compound & symmetry & system & method & remark & result \\
\hline
SrCu3 & R-3m & Au substituting for Cu (site 1 of 2), 1 in 24 & r2SCAN meta-GGA & - & substitution energy -0.80 eV \\
nickel hafnium germanide Ni₆HfGe₄ & P-6m2 & copper on the nickel site (11-fold site), 1 out of 18 & DFT (PBEsol) & - & substitution energy 0.71 eV \\
Ru-Au-Al compound Ru₂AuAl₃ & P4/mmm & (110) facet, film thickness 4.3 Å & MS0 & - & work function Φ 4.74 eV \\
Hf₃S₄Te₂ & P-3m1 & - & rev-vdW-DF2 & - & density of states within about 0.4 eV of the Fermi energy 0.219 states/eV per atom \\
CaY2HfP4 & P2/m & Nb substituting for Hf, 1 in 4 & TM & doubtful: it includes the strain energy of another functional's geometry & substitution energy 1.51 eV \\
Zn₂Pb₃S₂Te₃ & Cm & neutral tellurium vacancy (site 2 of 3), 30 atoms/cell & PBE0 & - & calculated largest eigenvalue gap in the neighborhood of the Fermi level 1.521 eV; calculated electronic gap between occupied and empty levels 1.521 eV \\
La₆Ge₃I₅ & P-1 & chlorine on the iodine site (site 2 of 3), 1 out of 10 & DFT (PBEsol) & - & substitution energy -0.79 eV \\
Rh4Co & R-3m & - & BEEF-vdW & - & density of states within about 0.2 eV of the Fermi energy 1.307 states/eV per atom; spin polarization near EF -10.43 %; maximum site-projected spin moment 1.735 Bohr magnetons \\